Simulation summary

According to DFT (r2SCAN), rhombohedral CrWF6 (#148) has a magnetization μ_0M (r2SCAN) of 0.00 T. According to DFT (r2SCAN), orthorhombic KFeF4 (potassium tetrafluoroferrate(III)) (#63) has a magnetization μ_0M (r2SCAN) of 0.00 T. At the DFT (r2SCAN) level, K2MnCl6 (Fm-3m) shows a magnetization μ_0M (r2SCAN) of 0.00 T. At the DFT (r2SCAN) level, rhombohedral TlRuF6 (#166) shows a magnetization μ_0M (r2SCAN) of 0.00 T. At the DFT (r2SCAN) level, tetragonal Tl2AgFeF6 (#83) shows a magnetization μ_0M (r2SCAN) of 0.00 T. At the DFT (r2SCAN) level, tetragonal RbCrF4 (#127) shows a magnetization μ_0M (r2SCAN) of 0.00 T. According to DFT (r2SCAN), FeIn3O6 (P-6m2) has a magnetization μ_0M (r2SCAN) of 0.00 T. At the DFT (r2SCAN) level, tetragonal FeSbO3 (#99) shows a magnetization μ_0M (r2SCAN) of 0.00 T. According to DFT (r2SCAN), Mn2Ir4ZnGa (P4/mmm) has a magnetization μ_0M (r2SCAN) of 0.00 T. At the DFT (r2SCAN) level, inverse trirutile Cr2WO6 (#136) shows a magnetization μ_0M (r2SCAN) of 0.00 T. At the DFT (r2SCAN) level, KMn4AsSe3 (Amm2) shows a magnetization μ_0M (r2SCAN) of 0.00 T. At the DFT (r2SCAN) level, MnFeAs (P-62m) shows a magnetization μ_0M (r2SCAN) of 1.42 T, a μ0H_a (r2SCAN, self-consistent) of -0.7 T, an upper bound on the magnetic energy product calculated self-consistently with r²SCAN of 0 kJ/m³ and a self-consistent magnetic hardness factor κ at the r2SCAN level of 0.00. At the DFT (r2SCAN) level, tetragonal Pt2MnAl (#123) shows a magnetization μ_0M (r2SCAN) of 0.00 T. According to DFT (r2SCAN), cubic Rb2ReBr6 (#225) has a magnetization μ_0M (r2SCAN) of 0.00 T. At the DFT (r2SCAN) level, RbCr2SbTe2 (P-6m2) shows a magnetization μ_0M (r2SCAN) of 0.00 T. At the DFT (r2SCAN) level, rhombohedral FeBr3 (iron tribromide) (#148) shows a magnetization μ_0M (r2SCAN) of 0.00 T.